First-principles data

When Na3HI2 (Pnma) is calculated with derived from HSE06, and from the study of self-trapping (r²SCAN+rVV10, with the carrier's self-interaction removed), with any spin-orbit correction, the calculated separation of the self-trapped hole level from the CBM (any SOC correction included in the gap) is 2.44 eV.
When Al1 F19 H20 Mg5 O21 Zn14 (P1) is calculated with derived from HSE06, and from the study of self-trapping (r²SCAN, with the carrier's self-interaction removed), with any spin-orbit correction, the calculated separation of the self-trapped hole level from the CBM (any SOC correction included in the gap) is 1.85 eV.
We ran derived from HSE06, and from the study of self-trapping (r²SCAN, with the carrier's self-interaction removed), with any spin-orbit correction on Ba1 La2 O4 (R3m) and found that its calculated separation of the self-trapped hole level from the CBM (any SOC correction included in the gap) is 2.75 eV.
We ran derived from HSE06+D3, and from the study of self-trapping (r²SCAN, with the carrier's self-interaction removed), with any spin-orbit correction on K4Na2(O2)3 (Pbca) and found that its calculated separation of the self-trapped hole level from the CBM (any SOC correction included in the gap) is 2.19 eV.
We ran derived from HSE06, and from the study of self-trapping (r²SCAN+rVV10, with the carrier's self-interaction removed), with any spin-orbit correction on Ga1 O18 Si7 V1 (P1) and found that its calculated separation of the self-trapped hole level from the CBM (any SOC correction included in the gap) is 2.69 eV.
When Ba1 Na2 O6 S1 (Cmc2₁) is calculated with derived from HSE06, and from the study of self-trapping (r²SCAN+rVV10, with the carrier's self-interaction removed), with any spin-orbit correction, the calculated separation of the self-trapped hole level from the CBM (any SOC correction included in the gap) is 1.89 eV.
We ran derived from HSE06, and from the study of self-trapping (r²SCAN+rVV10, with the carrier's self-interaction removed), with any spin-orbit correction on In1 K9 N60 Rb10 (P1) and found that its calculated separation of the self-trapped hole level from the CBM (any SOC correction included in the gap) is 1.96 eV.
We ran derived from HSE06, and from the study of self-trapping (r²SCAN, with the carrier's self-interaction removed), with any spin-orbit correction on Al4 B1 F1 Ga1 H1 Na8 O26 Si6 (P1) and found that its calculated separation of the self-trapped hole level from the CBM (any SOC correction included in the gap) is 1.52 eV.
We ran derived from HSE06, and from the study of self-trapping (r²SCAN, with the carrier's self-interaction removed), with any spin-orbit correction on LiSc7Al(NH)(NH2)3F20 (P1) and found that its calculated separation of the self-trapped hole level from the CBM (any SOC correction included in the gap) is 1.53 eV.
We ran derived from HSE06, and from the study of self-trapping (r²SCAN, with the carrier's self-interaction removed), with any spin-orbit correction on O25 Sr10 V6 (P6̄) and found that its calculated separation of the self-trapped hole level from the CBM (any SOC correction included in the gap) is 1.85 eV.